DFT results

formula; space group; functional; result
Ca2MgNi16; R3m; DFT-r2SCAN; "plasma frequency 3.18 eV; rms Fermi velocity 2.22 ×10⁵ m/s; resistivity times mean free path 16.4 ×10⁻¹⁶ Ω m²; lowest plasma frequency 3.12 eV; highest plasma frequency 3.21 eV; resistivity times mean free path along best axis 16.1 ×10⁻¹⁶ Ω m²"
ZrAgZnIn; Pmmm; DFT-r2SCAN; "plasma frequency 4.65 eV; rms Fermi velocity 4.88 ×10⁵ m/s; resistivity times mean free path 12.3 ×10⁻¹⁶ Ω m²; lowest plasma frequency 4.32 eV; highest plasma frequency 4.82 eV; resistivity times mean free path along best axis 11.5 ×10⁻¹⁶ Ω m²"
Y3FeAg; P21/m; DFT-r2SCAN; "plasma frequency 1.40 eV; rms Fermi velocity 1.77 ×10⁵ m/s; resistivity times mean free path 49.2 ×10⁻¹⁶ Ω m²; lowest plasma frequency 0.96 eV; highest plasma frequency 1.93 eV; resistivity times mean free path along best axis 29.8 ×10⁻¹⁶ Ω m²"
FeRhAl2; I4/mmm; DFT-r2SCAN; "plasma frequency 3.79 eV; rms Fermi velocity 5.61 ×10⁵ m/s; resistivity times mean free path 21.1 ×10⁻¹⁶ Ω m²; lowest plasma frequency 3.58 eV; highest plasma frequency 3.88 eV; resistivity times mean free path along best axis 20.3 ×10⁻¹⁶ Ω m²"
Ba2Rh3PtSn4; P-4m2; DFT-r2SCAN; "plasma frequency 3.81 eV; rms Fermi velocity 4.34 ×10⁵ m/s; resistivity times mean free path 15.7 ×10⁻¹⁶ Ω m²; lowest plasma frequency 1.85 eV; highest plasma frequency 4.48 eV; resistivity times mean free path along best axis 11.4 ×10⁻¹⁶ Ω m²"
Y3IrGe3; C2/m; DFT-r2SCAN; "plasma frequency 2.49 eV; rms Fermi velocity 3.15 ×10⁵ m/s; resistivity times mean free path 27.4 ×10⁻¹⁶ Ω m²; lowest plasma frequency 1.84 eV; highest plasma frequency 2.77 eV; resistivity times mean free path along best axis 20.6 ×10⁻¹⁶ Ω m²"
ScPd3Al2; P4/mmm; DFT-r2SCAN; "plasma frequency 5.79 eV; rms Fermi velocity 6.69 ×10⁵ m/s; resistivity times mean free path 10.9 ×10⁻¹⁶ Ω m²; lowest plasma frequency 4.41 eV; highest plasma frequency 6.37 eV; resistivity times mean free path along best axis 8.77 ×10⁻¹⁶ Ω m²"
SnNb3Se6; P6322; DFT-r2SCAN; "plasma frequency 2.04 eV; rms Fermi velocity 3.31 ×10⁵ m/s; resistivity times mean free path 39.3 ×10⁻¹⁶ Ω m²; lowest plasma frequency 0.67 eV; highest plasma frequency 2.46 eV; resistivity times mean free path along best axis 27.3 ×10⁻¹⁶ Ω m²"
AuSn2Se; R-3m; r2SCAN+rVV10; "plasma frequency 6.92 eV; rms Fermi velocity 10.3 ×10⁵ m/s; resistivity times mean free path 11.2 ×10⁻¹⁶ Ω m²; lowest plasma frequency 6.69 eV; highest plasma frequency 7.37 eV; resistivity times mean free path along best axis 9.75 ×10⁻¹⁶ Ω m²"
RhAu2Bi8; C2/m; r2SCAN+rVV10; "plasma frequency 3.43 eV; rms Fermi velocity 5.30 ×10⁵ m/s; resistivity times mean free path 23.8 ×10⁻¹⁶ Ω m²; lowest plasma frequency 3.20 eV; highest plasma frequency 3.69 eV; resistivity times mean free path along best axis 21.5 ×10⁻¹⁶ Ω m²"
MnAmOTe2; C2/m; DFT-r2SCAN; "plasma frequency 1.86 eV; rms Fermi velocity 2.11 ×10⁵ m/s; resistivity times mean free path 35.5 ×10⁻¹⁶ Ω m²; lowest plasma frequency 1.45 eV; highest plasma frequency 2.18 eV; resistivity times mean free path along best axis 29.4 ×10⁻¹⁶ Ω m²"
Zr2SiP3; P-4m2; DFT-r2SCAN; "plasma frequency 4.05 eV; rms Fermi velocity 6.49 ×10⁵ m/s; resistivity times mean free path 21.0 ×10⁻¹⁶ Ω m²; lowest plasma frequency 1.77 eV; highest plasma frequency 4.81 eV; resistivity times mean free path along best axis 15.4 ×10⁻¹⁶ Ω m²"
IrZn2; I4/mmm; DFT-r2SCAN; "plasma frequency 5.78 eV; rms Fermi velocity 8.67 ×10⁵ m/s; resistivity times mean free path 12.9 ×10⁻¹⁶ Ω m²; lowest plasma frequency 5.48 eV; highest plasma frequency 6.34 eV; resistivity times mean free path along best axis 11.8 ×10⁻¹⁶ Ω m²"
Mg6SnBi2; Immm; r2SCAN+rVV10; "plasma frequency 4.72 eV; rms Fermi velocity 7.28 ×10⁵ m/s; resistivity times mean free path 17.4 ×10⁻¹⁶ Ω m²; lowest plasma frequency 2.79 eV; highest plasma frequency 6.66 eV; resistivity times mean free path along best axis 9.49 ×10⁻¹⁶ Ω m²"
Sc2Rh4ZnIn; R-3m; DFT-r2SCAN; "plasma frequency 4.17 eV; rms Fermi velocity 5.52 ×10⁵ m/s; resistivity times mean free path 16.4 ×10⁻¹⁶ Ω m²; lowest plasma frequency 4.01 eV; highest plasma frequency 4.25 eV; resistivity times mean free path along best axis 15.9 ×10⁻¹⁶ Ω m²"
La6Co2Ge; Immm; DFT-r2SCAN; "plasma frequency 1.77 eV; rms Fermi velocity 2.69 ×10⁵ m/s; resistivity times mean free path 46.0 ×10⁻¹⁶ Ω m²; lowest plasma frequency 1.75 eV; highest plasma frequency 1.80 eV; resistivity times mean free path along best axis 43.3 ×10⁻¹⁶ Ω m²"
CuAuO2; P63/mmc; DFT-r2SCAN; "plasma frequency 3.47 eV; rms Fermi velocity 4.24 ×10⁵ m/s; resistivity times mean free path 19.7 ×10⁻¹⁶ Ω m²; lowest plasma frequency 2.90 eV; highest plasma frequency 3.73 eV; resistivity times mean free path along best axis 18.4 ×10⁻¹⁶ Ω m²"
Y2TiCo2; Immm; DFT-r2SCAN; "plasma frequency 2.68 eV; rms Fermi velocity 2.79 ×10⁵ m/s; resistivity times mean free path 20.8 ×10⁻¹⁶ Ω m²; lowest plasma frequency 1.66 eV; highest plasma frequency 3.38 eV; resistivity times mean free path along best axis 13.3 ×10⁻¹⁶ Ω m²"
LaZn4Ge3; P4/mmm; DFT-r2SCAN; "plasma frequency 4.16 eV; rms Fermi velocity 7.58 ×10⁵ m/s; resistivity times mean free path 23.2 ×10⁻¹⁶ Ω m²; lowest plasma frequency 2.42 eV; highest plasma frequency 4.80 eV; resistivity times mean free path along best axis 18.2 ×10⁻¹⁶ Ω m²"
YSc2Se4; Cmcm; DFT-r2SCAN; "plasma frequency 2.11 eV; rms Fermi velocity 2.84 ×10⁵ m/s; resistivity times mean free path 38.7 ×10⁻¹⁶ Ω m²; lowest plasma frequency 1.40 eV; highest plasma frequency 3.06 eV; resistivity times mean free path along best axis 20.9 ×10⁻¹⁶ Ω m²"
PtAu2Sn4; C2/m; DFT-r2SCAN; "plasma frequency 5.82 eV; rms Fermi velocity 9.40 ×10⁵ m/s; resistivity times mean free path 14.5 ×10⁻¹⁶ Ω m²; lowest plasma frequency 4.39 eV; highest plasma frequency 6.92 eV; resistivity times mean free path along best axis 11.1 ×10⁻¹⁶ Ω m²"
Ac4B4Br5; C2/m; r2SCAN+rVV10; "plasma frequency 1.75 eV; rms Fermi velocity 9.12 ×10⁵ m/s; resistivity times mean free path 146 ×10⁻¹⁶ Ω m²; lowest plasma frequency 0.05 eV; highest plasma frequency 2.99 eV; resistivity times mean free path along best axis 50.0 ×10⁻¹⁶ Ω m²"
La5Mg4Sn; P4/mmm; DFT-r2SCAN; "plasma frequency 2.29 eV; rms Fermi velocity 2.85 ×10⁵ m/s; resistivity times mean free path 30.0 ×10⁻¹⁶ Ω m²; lowest plasma frequency 0.96 eV; highest plasma frequency 2.71 eV; resistivity times mean free path along best axis 21.5 ×10⁻¹⁶ Ω m²"
InSnBi2; Fm-3m; r2SCAN+rVV10; "plasma frequency 9.13 eV; rms Fermi velocity 12.6 ×10⁵ m/s; resistivity times mean free path 7.66 ×10⁻¹⁶ Ω m²"